Relaxed structures from a DFT study of these cases:
- a Si dangling bond (backed by three O) with added NH2 near the interface of SiO2 on Si0.75Ge0.25(001) strained to Si
- a Si dangling bond (backed by three O) near the interface of SiO2 on Si0.75Ge0.25(001) strained to Si

They can include metastable forms and reference structures, such as a clean host or a free molecule. Learned potentials proposed many of the starting structures, and made any amorphous part.

A periodic cell (Ge20H7NO69Si113), relaxed in r2SCAN:
210
Lattice="10.8886 0 0 0 10.8886 0 0.5327 0.1803 30.2467" pbc="T T T"
O 2.818 8.205 0.15
O 8.332 2.716 0.242
Si 4.399 4.129 0.629
Si 1.657 7.114 0.593
Si 3.939 9.326 0.625
Si 1.281 1.283 0.705
Si 9.146 9.11 0.736
Si 7.251 1.574 0.752
Si 9.446 3.787 0.831
Si 7.456 7.386 0.753
Si 2.812 5.426 1.842
Si 5.584 8.21 1.937
Si 2.829 0.046 1.965
Si 5.682 2.778 2.041
Si 8.324 5.532 1.961
Si 0.096 8.213 1.963
Si 8.292 10.857 2.083
Si 0.052 2.617 2.172
Si 4.217 1.412 3.318
Si 1.504 4.08 3.314
Si 4.206 6.783 3.254
Si 1.472 9.562 3.339
Si 7 4.157 3.388
Si 9.702 6.813 3.37
Si 6.855 9.559 3.401
Si 9.615 1.284 3.509
Si 2.872 8.179 4.648
Si 2.879 2.767 4.705
Ge 5.535 5.453 4.737
Si 8.299 8.194 4.705
Ge 5.511 0.03 4.782
Si 8.312 2.762 4.771
Ge 0.141 5.418 4.756
Ge 0.124 10.828 4.835
Ge 1.521 1.402 6.145
Ge 1.538 6.841 6.125
Ge 6.946 6.846 6.139
Si 4.157 9.507 6.134
Ge 6.933 1.416 6.17
Si 4.194 4.084 6.152
Si 9.663 4.064 6.173
Si 9.612 9.483 6.186
Si 5.55 2.762 7.545
Si 8.304 5.434 7.516
Si 2.871 5.452 7.536
Si 5.545 8.199 7.522
Si 11.006 8.159 7.527
Si 2.845 10.879 7.526
Si 8.294 10.891 7.541
Si 11.016 2.731 7.552
Si 4.186 1.385 8.867
Si 9.64 1.374 8.913
Si 1.515 4.074 8.89
Si 6.951 4.088 8.897
Si 4.206 6.835 8.906
Si 9.653 6.795 8.877
Si 1.479 9.519 8.884
Si 6.917 9.539 8.89
Si 8.296 8.165 10.216
Si 2.883 2.742 10.267
Si 8.301 2.749 10.29
Ge 5.574 5.442 10.288
Ge 11.004 5.406 10.269
Si 2.851 8.203 10.273
Ge 5.525 10.913 10.267
Ge 10.996 10.863 10.294
Si 9.596 9.475 11.644
Ge 1.534 1.374 11.678
Ge 6.891 1.418 11.701
Si 4.219 4.071 11.692
Si 9.657 4.066 11.704
Ge 1.514 6.794 11.672
Ge 6.978 6.834 11.696
Si 4.166 9.569 11.682
Si 11.04 2.72 13.049
Si 10.936 8.104 13.007
Si 5.557 8.238 12.998
Si 8.223 10.825 12.985
Si 2.911 5.433 13.068
Si 8.335 5.433 13.097
Si 2.858 10.906 13.134
Si 5.537 2.784 13.161
Si 9.606 1.288 14.25
Si 1.419 9.431 14.314
Si 1.556 4.058 14.411
Si 4.268 6.887 14.373
Si 6.881 9.528 14.43
Si 6.977 4.135 14.504
Si 9.648 6.8 14.501
Si 4.185 1.421 14.561
Si 10.896 10.751 15.587
Si 8.376 2.651 15.702
Si 2.804 8.159 15.701
Ge 11.09 5.41 15.822
Ge 5.769 5.739 15.845
Si 8.273 8.22 15.807
Si 3.025 2.973 15.949
Ge 5.58 10.919 15.905
O 1.073 0.892 16.292
Si 10.078 3.614 16.988
Si 4.207 4.603 17.088
Si 1.814 6.577 17.126
Si 3.956 9.615 17.093
Si 9.42 9.757 17.101
Si 7.299 1.163 17.153
Si 0.812 2 17.447
O 2.319 2.621 17.45
Ge 6.939 7.179 17.502
O 3.027 5.607 17.654
O 8.369 10.907 17.654
H 3.026 10.539 17.8
H 9.646 3.981 18.348
O 5.017 3.984 18.359
O 1.105 7.221 18.443
O 9.994 8.972 18.425
O 6.803 2.014 18.455
Si 5.338 8.566 18.609
O 11.209 1.191 18.761
Si 6.322 3.412 19.114
O 7.549 4.48 19.155
O 9.592 6.424 19.197
Si 10.634 7.679 19.177
Si 8.011 6.034 19.386
O 5.939 9.856 19.455
O 4.75 7.538 19.756
Si 10.926 1.232 20.35
O 5.851 3.116 20.616
O 9.336 1.174 20.712
O 11.043 8.143 20.672
O 0.673 2.609 20.875
O 4.653 0.794 21.018
O 7.747 6.338 20.974
Si 5.645 10.412 20.954
O 0.71 10.781 20.984
O 3.26 2.974 21.23
Si 4.557 7.675 21.364
Si 4.717 2.351 21.466
O 1.593 4.974 21.602
Si 10.943 9.444 21.631
O 7.045 10.891 21.575
O 3.031 7.282 21.719
Si 8.6 0.261 21.844
Si 1.781 3.356 21.774
O 4.932 9.203 21.779
O 9.363 9.723 21.888
O 5.511 6.671 22.186
Si 7.009 6.117 22.408
Si 2.322 6.077 22.534
O 6.985 4.556 22.865
O 5.204 2.531 23.003
O 0.8 9.161 23.027
O 8.735 0.996 23.269
O 1.514 2.836 23.277
O 3.469 5.252 23.328
O 1.321 6.676 23.642
O 7.679 6.974 23.608
Si 6.2 3.51 23.833
H 1.951 3.253 24.027
Si 0.656 8.044 24.187
O 10.003 7.739 24.463
Si 8.092 1.221 24.726
O 7.199 2.572 24.687
O 5.332 4.376 24.89
Si 3.915 5.141 24.868
Si 8.571 7.222 24.936
H 3.203 10.752 24.975
O 7.192 10.808 25.134
O 2.739 4.237 25.534
O 4.042 6.598 25.536
O 1.349 8.546 25.535
O 9.321 1.448 25.749
O 8.714 5.815 25.745
O 7.963 8.376 25.908
O 5.446 8.836 25.927
N 2.747 10.817 25.87
Si 6.885 9.566 26.142
H 3.079 0.717 26.403
O 0.743 2.743 26.388
Si 4.532 7.686 26.638
Si 2.122 9.453 26.632
Si 2.028 3.605 26.838
Si 10.154 2.248 26.871
O 9.334 3.611 27.227
Si 8.962 5.194 27.222
O 3.244 8.427 27.269
O 3.118 2.636 27.546
O 5.287 4.175 27.646
O 6.918 10.204 27.638
O 5.391 6.855 27.747
O 1.651 4.813 27.83
O 1.123 9.953 27.81
O 10.184 6.034 27.91
O 5.355 1.465 27.965
O 10.371 1.196 28.092
O 7.598 5.385 28.062
Si 4.565 2.847 28.245
Si 6.014 5.473 28.323
Si 6.149 0.253 28.711
Si 0.58 5.555 28.784
Si 11.032 10.771 28.796
O 9.912 9.758 29.402
O 1.366 6.766 29.51
O 5.104 10.216 29.533
H 7.705 7.336 29.564
O 7.219 0.964 29.684
O 4.401 3.145 29.829
O 10.918 4.476 29.844
O 5.752 5.39 29.929
H 2.336 2.399 29.953
O 0.945 0.35 30.118

A periodic cell (Ge20H7NO69Si113), relaxed in r2SCAN:
210
Lattice="10.8886 0 0 0 10.8886 0 0.5327 0.1803 30.2467" pbc="T T T"
O 2.821 8.21 0.143
O 8.33 2.726 0.239
Si 4.414 4.137 0.636
Si 1.661 7.119 0.59
Si 3.941 9.334 0.619
Si 1.298 1.292 0.699
Si 9.16 9.124 0.737
Si 7.254 1.581 0.752
Si 9.448 3.792 0.828
Si 7.468 7.395 0.752
Si 2.815 5.429 1.84
Si 5.589 8.217 1.93
Si 2.836 0.052 1.967
Si 5.694 2.788 2.05
Si 8.332 5.539 1.962
Si 0.106 8.22 1.965
Si 8.297 10.865 2.085
Si 0.05 2.612 2.166
Si 4.225 1.418 3.32
Si 1.506 4.077 3.309
Si 4.212 6.788 3.251
Si 1.48 9.568 3.342
Si 7.011 4.165 3.395
Si 9.71 6.819 3.372
Si 6.86 9.562 3.399
Si 9.618 1.289 3.515
Si 2.88 8.183 4.65
Si 2.883 2.771 4.705
Ge 5.54 5.459 4.738
Si 8.304 8.199 4.705
Ge 5.518 0.033 4.783
Si 8.32 2.768 4.778
Ge 0.148 5.419 4.754
Ge 0.13 10.833 4.837
Ge 1.528 1.406 6.147
Ge 1.545 6.842 6.125
Ge 6.952 6.85 6.141
Si 4.164 9.511 6.136
Ge 6.939 1.419 6.173
Si 4.198 4.088 6.152
Si 9.671 4.069 6.178
Si 9.617 9.486 6.188
Si 5.555 2.765 7.547
Si 8.31 5.439 7.519
Si 2.877 5.455 7.538
Si 5.551 8.203 7.526
Si 11.012 8.16 7.528
Si 2.852 10.882 7.529
Si 8.3 10.895 7.544
Si 0.135 2.734 7.557
Si 4.192 1.388 8.871
Si 9.646 1.377 8.917
Si 1.522 4.077 8.894
Si 6.956 4.091 8.899
Si 4.212 6.838 8.909
Si 9.659 6.798 8.881
Si 1.485 9.521 8.886
Si 6.923 9.543 8.894
Si 8.302 8.168 10.22
Si 2.889 2.745 10.271
Si 8.306 2.752 10.293
Ge 5.579 5.445 10.292
Ge 11.01 5.409 10.273
Si 2.856 8.206 10.277
Ge 5.531 10.916 10.271
Ge 11.002 10.865 10.297
Si 9.602 9.476 11.648
Ge 1.54 1.376 11.682
Ge 6.898 1.42 11.706
Si 4.225 4.074 11.696
Si 9.663 4.068 11.708
Ge 1.519 6.797 11.677
Ge 6.984 6.836 11.7
Si 4.172 9.572 11.686
Si 10.941 8.106 13.014
Si 5.562 8.239 13.003
Si 8.231 10.826 12.99
Si 11.046 2.721 13.053
Si 2.916 5.436 13.074
Si 8.341 5.435 13.101
Si 2.864 10.908 13.139
Si 5.542 2.787 13.164
Si 9.614 1.289 14.256
Si 1.424 9.434 14.321
Si 1.56 4.059 14.417
Si 4.273 6.889 14.379
Si 6.888 9.529 14.435
Si 6.983 4.136 14.509
Si 9.652 6.801 14.509
Si 4.189 1.424 14.565
Si 10.901 10.751 15.597
Si 8.383 2.653 15.706
Si 2.808 8.162 15.707
Ge 11.095 5.41 15.829
Ge 5.772 5.738 15.849
Si 8.276 8.219 15.817
Ge 5.588 10.923 15.906
Si 3.029 2.974 15.955
O 1.075 0.89 16.31
Si 10.082 3.614 16.996
Si 4.211 4.604 17.094
Si 1.817 6.579 17.133
Si 3.962 9.622 17.092
Si 9.423 9.755 17.111
Si 7.306 1.165 17.156
Si 0.816 2.001 17.461
O 2.323 2.623 17.457
Ge 6.938 7.178 17.51
O 3.03 5.609 17.659
O 8.375 10.908 17.66
H 3.034 10.547 17.801
O 5.02 3.986 18.366
H 9.641 3.985 18.354
O 9.998 8.973 18.439
O 6.809 2.018 18.456
O 1.107 7.221 18.452
Si 5.333 8.566 18.608
O 0.336 1.197 18.783
Si 6.322 3.41 19.122
O 7.547 4.481 19.176
O 9.593 6.422 19.202
Si 10.636 7.677 19.188
Si 8.012 6.035 19.397
O 5.943 9.842 19.469
O 4.714 7.54 19.741
Si 10.926 1.213 20.368
O 5.846 3.099 20.619
O 9.332 1.144 20.714
O 11.044 8.13 20.686
O 0.661 2.581 20.928
O 4.657 0.774 21.037
O 7.753 6.348 20.985
Si 5.645 10.389 20.97
O 0.713 10.762 20.999
O 3.256 2.95 21.233
Si 4.533 7.657 21.351
Si 4.716 2.333 21.474
O 1.585 4.945 21.629
O 7.045 10.861 21.599
O 3.009 7.263 21.718
Si 10.948 9.426 21.652
Si 1.786 3.329 21.802
O 4.926 9.176 21.784
Si 8.601 0.24 21.856
O 9.37 9.706 21.913
O 5.484 6.63 22.147
Si 6.986 6.108 22.401
Si 2.314 6.06 22.547
O 6.986 4.545 22.851
O 5.202 2.525 23.01
O 0.809 9.145 23.05
O 8.745 0.991 23.273
O 1.562 2.812 23.317
O 3.467 5.243 23.339
O 7.6 6.971 23.626
O 1.316 6.656 23.659
Si 6.203 3.507 23.83
H 1.978 3.284 24.048
Si 0.624 8.014 24.194
O 9.954 7.711 24.372
Si 8.099 1.227 24.727
O 7.209 2.577 24.684
O 5.344 4.38 24.889
Si 3.922 5.134 24.876
Si 8.54 7.221 24.92
O 7.196 10.818 25.138
H 3.689 10.576 25.287
H 2.299 0.585 25.42
O 2.753 4.222 25.546
O 4.049 6.597 25.535
O 1.23 8.48 25.597
O 8.707 5.827 25.742
O 9.329 1.459 25.751
N 2.853 10.735 25.828
O 7.968 8.385 25.904
O 5.447 8.851 25.918
Si 6.892 9.575 26.145
O 0.758 2.715 26.388
Si 4.534 7.694 26.627
Si 2.094 9.436 26.593
Si 10.152 2.267 26.878
Si 2.028 3.605 26.853
O 9.351 3.641 27.217
Si 8.953 5.218 27.223
O 3.241 8.453 27.229
O 3.099 2.669 27.606
O 5.266 4.197 27.648
O 6.917 10.209 27.641
O 1.063 10.014 27.704
O 1.605 4.838 27.793
O 5.384 6.877 27.75
O 10.156 6.067 27.931
O 5.378 1.49 27.96
O 10.34 1.232 28.116
O 7.583 5.391 28.054
Si 4.565 2.854 28.252
Si 6.001 5.487 28.325
Si 6.147 0.267 28.709
Si 0.563 5.575 28.78
Si 11.036 10.799 28.774
O 9.939 9.777 29.407
O 1.369 6.775 29.504
O 5.099 10.23 29.528
H 7.719 7.34 29.563
O 7.222 0.96 29.692
O 4.442 3.139 29.844
O 10.918 4.488 29.842
O 5.749 5.409 29.932
H 2.364 2.448 29.995
O 1.011 0.361 30.061

A periodic cell (Ge20H7NO69Si113), relaxed in r2SCAN:
210
Lattice="10.8886 0 0 0 10.8886 0 0.5327 0.1803 30.2467" pbc="T T T"
O 2.826 8.212 0.163
O 8.339 2.724 0.255
Si 4.408 4.136 0.642
Si 1.664 7.122 0.606
Si 3.946 9.334 0.638
Si 1.289 1.291 0.718
Si 9.153 9.118 0.749
Si 7.258 1.582 0.764
Si 9.454 3.794 0.843
Si 7.463 7.393 0.766
Si 2.82 5.433 1.855
Si 5.592 8.218 1.95
Si 2.837 0.055 1.978
Si 8.332 5.539 1.974
Si 0.104 8.221 1.976
Si 5.69 2.786 2.055
Si 8.299 10.864 2.096
Si 0.059 2.624 2.185
Si 4.225 1.419 3.331
Si 1.512 4.087 3.327
Si 4.214 6.791 3.267
Si 7.009 4.165 3.402
Si 9.71 6.821 3.384
Si 1.48 9.57 3.352
Si 6.863 9.566 3.414
Si 9.622 1.291 3.522
Si 2.887 2.775 4.718
Si 2.88 8.187 4.662
Si 8.307 8.201 4.718
Ge 5.519 0.037 4.795
Si 8.32 2.77 4.785
Ge 0.15 5.425 4.768
Ge 5.543 5.46 4.75
Ge 0.132 10.836 4.848
Ge 1.546 6.848 6.138
Si 4.164 9.514 6.147
Ge 1.529 1.409 6.158
Ge 6.941 1.423 6.183
Si 4.201 4.092 6.164
Si 9.671 4.072 6.186
Ge 6.954 6.853 6.152
Si 9.62 9.49 6.199
Si 8.312 5.442 7.529
Si 2.879 5.459 7.549
Si 5.553 8.207 7.535
Si 11.014 8.166 7.54
Si 2.853 10.886 7.539
Si 0.136 2.738 7.566
Si 5.558 2.77 7.558
Si 8.302 10.899 7.554
Si 4.194 1.393 8.88
Si 9.648 1.382 8.926
Si 1.523 4.081 8.903
Si 6.959 4.096 8.909
Si 4.215 6.843 8.919
Si 9.661 6.802 8.89
Si 1.487 9.526 8.897
Si 6.925 9.547 8.903
Si 8.304 8.173 10.229
Si 2.891 2.75 10.28
Si 8.309 2.757 10.303
Ge 11.012 5.414 10.282
Ge 5.582 5.45 10.301
Si 2.859 8.211 10.286
Ge 5.533 10.921 10.28
Ge 11.004 10.871 10.307
Ge 1.542 1.382 11.691
Ge 6.9 1.426 11.714
Si 4.227 4.079 11.705
Si 9.665 4.074 11.717
Ge 1.522 6.802 11.685
Ge 6.986 6.842 11.709
Si 9.604 9.482 11.657
Si 4.174 9.577 11.695
Si 10.944 8.112 13.02
Si 5.565 8.246 13.011
Si 8.232 10.833 12.998
Si 11.048 2.728 13.062
Si 2.919 5.441 13.082
Si 8.344 5.441 13.11
Si 2.867 10.914 13.147
Si 5.545 2.792 13.174
Si 9.614 1.296 14.263
Si 1.427 9.439 14.327
Si 1.564 4.066 14.424
Si 4.277 6.895 14.386
Si 6.889 9.536 14.443
Si 6.985 4.144 14.517
Si 9.656 6.808 14.514
Si 4.192 1.43 14.574
Si 10.905 10.759 15.6
Si 8.384 2.66 15.715
Si 2.812 8.168 15.714
Ge 11.098 5.419 15.835
Si 8.281 8.228 15.82
Ge 5.777 5.747 15.857
Ge 5.588 10.927 15.918
Si 3.033 2.982 15.962
O 1.082 0.901 16.305
Si 10.085 3.623 17
Si 4.216 4.612 17.101
Si 1.822 6.585 17.139
Si 3.964 9.623 17.106
Si 9.428 9.766 17.114
Si 7.307 1.172 17.165
Si 0.819 2.009 17.459
O 2.326 2.63 17.463
Ge 6.947 7.188 17.515
O 3.035 5.616 17.667
O 8.377 10.915 17.666
H 3.035 10.547 17.814
O 5.025 3.992 18.371
H 9.653 3.991 18.36
O 10.002 8.981 18.438
O 6.812 2.023 18.467
O 1.114 7.23 18.456
Si 5.347 8.575 18.621
O 11.216 1.199 18.773
Si 6.329 3.42 19.127
O 7.557 4.489 19.169
O 9.601 6.432 19.209
Si 10.642 7.688 19.19
Si 8.019 6.042 19.399
O 5.947 9.864 19.468
O 4.758 7.545 19.768
Si 10.934 1.24 20.362
O 5.859 3.125 20.628
O 9.343 1.181 20.725
O 11.051 8.151 20.685
O 0.68 2.616 20.887
O 4.662 0.802 21.031
O 7.756 6.346 20.988
Si 5.652 10.419 20.967
O 0.718 10.789 20.996
O 3.267 2.981 21.243
Si 4.565 7.682 21.376
Si 4.724 2.358 21.478
O 1.601 4.981 21.614
Si 10.951 9.451 21.643
O 7.052 10.898 21.589
O 3.038 7.289 21.73
Si 1.788 3.363 21.786
O 4.939 9.21 21.791
Si 8.607 0.268 21.858
O 9.372 9.73 21.902
O 5.519 6.678 22.198
Si 7.017 6.125 22.42
Si 2.33 6.084 22.546
O 6.994 4.564 22.877
O 5.212 2.539 23.016
O 0.809 9.169 23.04
O 8.743 1.003 23.282
O 1.52 2.844 23.29
O 3.476 5.26 23.341
O 7.686 6.981 23.622
O 1.327 6.683 23.653
Si 6.209 3.517 23.845
H 1.959 3.258 24.04
Si 0.664 8.051 24.198
O 10.01 7.748 24.473
Si 8.1 1.229 24.739
O 7.207 2.58 24.7
O 5.34 4.384 24.902
Si 3.923 5.148 24.88
Si 8.579 7.23 24.948
H 3.206 10.764 24.987
O 7.2 10.816 25.147
O 2.747 4.243 25.547
O 4.05 6.605 25.549
O 1.355 8.552 25.548
O 9.329 1.456 25.762
O 8.723 5.823 25.757
O 7.972 8.384 25.922
O 5.454 8.843 25.941
N 2.751 10.825 25.883
Si 6.893 9.573 26.155
H 3.081 0.725 26.417
O 0.75 2.752 26.401
Si 2.128 9.459 26.644
Si 4.539 7.693 26.65
Si 10.162 2.256 26.885
Si 2.035 3.613 26.852
O 9.342 3.619 27.24
Si 8.97 5.202 27.234
O 3.25 8.434 27.281
O 3.124 2.645 27.562
O 5.295 4.182 27.658
O 6.926 10.211 27.651
O 1.659 4.823 27.842
O 5.398 6.862 27.761
O 1.13 9.959 27.822
O 10.191 6.042 27.924
O 5.362 1.472 27.977
O 10.379 1.204 28.105
O 7.605 5.393 28.073
Si 4.572 2.855 28.258
Si 6.021 5.481 28.336
Si 6.157 0.26 28.723
Si 0.587 5.564 28.797
Si 11.04 10.779 28.809
O 9.92 9.766 29.415
O 1.373 6.774 29.523
O 5.111 10.224 29.546
H 7.711 7.341 29.578
O 7.226 0.972 29.697
O 4.411 3.152 29.842
O 10.926 4.483 29.857
O 5.761 5.397 29.942
H 2.343 2.41 29.969
O 0.956 0.358 30.129

A periodic cell (Ge20H7NO69Si113), relaxed in r2SCAN:
210
Lattice="10.8886 0 0 0 10.8886 0 0.5327 0.1803 30.2467" pbc="T T T"
O 2.831 8.177 0.137
O 8.344 2.692 0.235
Si 4.414 4.097 0.622
Si 1.669 7.087 0.58
Si 3.953 9.298 0.614
Si 1.293 1.259 0.696
Si 7.262 1.55 0.743
Si 7.468 7.358 0.745
Si 9.157 9.085 0.728
Si 9.459 3.761 0.824
Si 2.823 5.397 1.831
Si 5.596 8.182 1.929
Si 2.842 0.02 1.953
Si 5.696 2.753 2.037
Si 8.337 5.506 1.954
Si 0.109 8.187 1.952
Si 8.302 10.83 2.074
Si 0.064 2.59 2.165
Si 4.217 6.755 3.244
Si 4.23 1.384 3.309
Si 1.516 4.053 3.306
Si 1.486 9.536 3.328
Si 7.014 4.132 3.383
Si 9.716 6.788 3.362
Si 6.867 9.532 3.393
Si 9.626 1.257 3.501
Si 2.885 8.152 4.639
Si 2.891 2.74 4.696
Ge 0.155 5.392 4.747
Ge 5.548 5.427 4.73
Si 8.312 8.168 4.696
Si 8.326 2.735 4.764
Ge 0.138 10.802 4.825
Ge 5.523 10.892 4.774
Ge 1.534 1.375 6.136
Si 4.206 4.057 6.144
Ge 1.552 6.814 6.117
Ge 6.959 6.82 6.131
Si 4.169 9.48 6.126
Ge 6.946 1.389 6.162
Si 9.677 4.038 6.165
Si 9.625 9.457 6.177
Si 0.141 2.704 7.545
Si 5.563 2.736 7.537
Si 2.884 5.426 7.528
Si 8.318 5.408 7.508
Si 11.019 8.132 7.519
Si 5.558 8.173 7.514
Si 2.858 10.852 7.518
Si 8.307 10.865 7.533
Si 9.653 1.348 8.905
Si 4.2 1.358 8.859
Si 1.528 4.048 8.882
Si 6.964 4.062 8.889
Si 4.22 6.809 8.898
Si 9.666 6.768 8.87
Si 1.493 9.493 8.877
Si 6.931 9.513 8.883
Si 8.309 8.139 10.209
Si 2.897 2.716 10.259
Si 8.315 2.724 10.282
Ge 5.587 5.417 10.281
Ge 11.018 5.38 10.262
Si 2.865 8.178 10.265
Ge 11.01 10.837 10.286
Ge 5.538 10.887 10.26
Si 9.61 9.449 11.636
Ge 1.548 1.349 11.671
Ge 6.905 1.392 11.694
Si 4.233 4.046 11.684
Si 9.671 4.04 11.697
Ge 1.528 6.769 11.665
Ge 6.992 6.809 11.688
Si 4.18 9.543 11.675
Si 11.055 2.694 13.042
Si 10.95 8.079 13
Si 5.571 8.212 12.991
Si 8.239 10.799 12.978
Si 2.925 5.408 13.061
Si 8.349 5.408 13.09
Si 2.872 10.881 13.127
Si 5.551 2.76 13.153
Si 9.622 1.262 14.243
Si 1.432 9.406 14.308
Si 1.57 4.033 14.404
Si 4.282 6.861 14.367
Si 6.896 9.502 14.423
Si 6.991 4.11 14.497
Si 9.661 6.775 14.495
Si 4.198 1.397 14.552
Si 10.91 10.725 15.583
Si 8.391 2.626 15.693
Si 2.817 8.134 15.694
Ge 11.104 5.385 15.815
Ge 5.783 5.714 15.839
Si 8.286 8.193 15.803
Si 3.04 2.949 15.942
Ge 5.596 10.896 15.894
O 1.085 0.865 16.294
Si 10.09 3.59 16.981
Si 7.315 1.139 17.144
Si 4.221 4.578 17.082
Si 1.827 6.552 17.12
Si 3.97 9.594 17.08
Si 9.433 9.73 17.096
Si 0.825 1.977 17.444
O 2.332 2.598 17.443
Ge 6.951 7.154 17.498
O 3.04 5.582 17.647
O 8.383 10.881 17.647
H 3.041 10.519 17.788
H 9.652 3.959 18.339
O 6.819 1.992 18.444
O 5.03 3.959 18.354
O 1.118 7.195 18.438
O 10.008 8.947 18.423
Si 5.347 8.544 18.596
O 0.34 1.175 18.765
Si 6.333 3.385 19.11
O 7.558 4.456 19.159
O 9.604 6.397 19.19
Si 10.646 7.652 19.173
Si 8.023 6.01 19.386
O 5.947 9.828 19.451
O 4.741 7.513 19.73
Si 10.934 1.199 20.35
O 5.862 3.079 20.609
O 9.341 1.133 20.699
O 11.054 8.111 20.67
O 0.674 2.567 20.904
O 4.662 0.76 21.021
O 7.766 6.317 20.976
Si 5.649 10.375 20.953
O 0.719 10.747 20.981
O 3.269 2.942 21.211
Si 4.553 7.637 21.34
Si 4.725 2.318 21.46
O 1.59 4.927 21.632
Si 10.952 9.41 21.628
O 7.051 10.85 21.576
O 3.028 7.237 21.696
Si 8.606 0.225 21.837
Si 1.798 3.31 21.785
O 4.935 9.16 21.764
O 9.373 9.689 21.887
O 5.505 6.62 22.145
Si 7.004 6.085 22.396
Si 2.336 6.042 22.538
O 6.995 4.523 22.849
O 5.204 2.511 22.998
O 0.812 9.135 23.028
O 8.75 0.971 23.256
O 1.578 2.77 23.293
O 3.489 5.221 23.325
O 7.63 6.945 23.618
O 1.356 6.653 23.657
Si 6.209 3.484 23.825
H 1.989 3.231 24.033
Si 0.644 8.005 24.175
O 9.985 7.669 24.368
Si 8.106 1.197 24.714
O 7.21 2.545 24.676
O 5.352 4.357 24.887
Si 3.931 5.116 24.867
Si 8.567 7.188 24.915
H 2.386 11.001 24.861
O 7.217 10.781 25.127
O 2.757 4.203 25.529
O 4.041 6.575 25.533
O 1.249 8.519 25.561
O 9.339 1.429 25.733
O 8.725 5.788 25.732
N 2.792 10.693 25.731
O 8.01 8.359 25.898
O 5.49 8.792 25.925
Si 6.917 9.537 26.134
H 3.305 0.544 26.183
O 0.757 2.71 26.374
Si 4.542 7.67 26.623
Si 2.106 9.421 26.597
Si 2.039 3.575 26.833
Si 10.165 2.226 26.864
O 9.347 3.589 27.219
Si 8.967 5.172 27.212
O 3.259 8.443 27.237
O 3.124 2.611 27.55
O 5.294 4.144 27.639
O 6.943 10.181 27.63
O 5.375 6.827 27.747
O 1.65 4.789 27.812
O 1.131 9.921 27.802
O 5.358 1.428 27.948
O 10.185 6.012 27.907
O 7.597 5.365 28.042
O 10.38 1.171 28.081
Si 4.574 2.814 28.238
Si 6.013 5.447 28.313
Si 6.165 0.225 28.699
Si 0.585 5.532 28.774
Si 11.045 10.745 28.786
O 9.921 9.737 29.395
O 1.379 6.74 29.496
O 5.124 10.183 29.522
H 7.715 7.304 29.557
O 7.226 0.949 29.673
O 4.426 3.105 29.825
O 10.93 4.452 29.837
O 5.762 5.36 29.92
H 2.348 2.382 29.95
O 0.959 0.328 30.106
